Formula & Symmetry & System & Method & Result \\
\hline
tetragonal Pb3GeSe4 & I4/mmm, tetragonal & on the lattice of Pb3SnSe4 & PBEsol & strong-absorption onset (α = 10 μm⁻¹) 1.103 eV; reflectivity at 589 nm 62.22 %; refractive index at 589 nm 5.877; extinction coefficient at 589 nm 3.865; refractive index at 193 nm 1.093; extinction coefficient at 193 nm 1.266 \\
monoclinic BaGe2O3 & C2/c, monoclinic & at 2 GPa & r²SCAN & strong-absorption onset (α = 10 μm⁻¹) 2.764 eV; reflectivity at 589 nm 19.23 %; refractive index at 589 nm 2.560; extinction coefficient at 589 nm 0.061; refractive index at 193 nm 1.670; extinction coefficient at 193 nm 0.988 \\
tetragonal Sr2TeSe2 & I4/mmm, tetragonal & - & HSE06 & strong-absorption onset (α = 10 μm⁻¹) 2.541 eV; reflectivity at 589 nm 24.94 %; refractive index at 589 nm 2.995; extinction coefficient at 589 nm 0.030; refractive index at 193 nm 1.902; extinction coefficient at 193 nm 1.514 \\
Mg2ZrTiO6 & R3 & +3% biaxial strain in the (11-20) plane & PBEsol & strong-absorption onset (α = 10 μm⁻¹) 3.719 eV; reflectivity at 589 nm 16.35 %; refractive index at 589 nm 2.358; extinction coefficient at 589 nm 0.000; refractive index at 193 nm 2.190; extinction coefficient at 193 nm 1.267 \\
rhombohedral SnMnAgTlCl6 & R3, rhombohedral & - & HSE06 & strong-absorption onset (α = 10 μm⁻¹) 4.467 eV; reflectivity at 589 nm 11.67 %; refractive index at 589 nm 2.038; extinction coefficient at 589 nm 0.000; refractive index at 193 nm 2.232; extinction coefficient at 193 nm 0.791 \\
tetragonal AgY5Se8 & I-4, tetragonal & +3.38% shear strain between [001] and [100] & MS2 & strong-absorption onset (α = 10 μm⁻¹) 2.395 eV; reflectivity at 589 nm 33.56 %; refractive index at 589 nm 3.749; extinction coefficient at 589 nm 0.140; refractive index at 193 nm 1.888; extinction coefficient at 193 nm 1.978 \\
GaAl4P4As & R3m & +2.4% shear strain between [0001] and [11-20] & HSE06 & strong-absorption onset (α = 10 μm⁻¹) 3.885 eV; reflectivity at 589 nm 24.37 %; refractive index at 589 nm 2.950; extinction coefficient at 589 nm 0.000; refractive index at 193 nm 2.367; extinction coefficient at 193 nm 3.031 \\
cubic HgBaKSb & F-43m, cubic & - & HSE06 & strong-absorption onset (α = 10 μm⁻¹) 1.583 eV; reflectivity at 589 nm 40.13 %; refractive index at 589 nm 3.831; refractive index at 193 nm 1.725; extinction coefficient at 193 nm 1.890 \\